Q: What does SevenNet-l3i5 (machine-learned potential) give for Sc6AlN7 [C2/m]?
A: The B_0 is 204 GPa.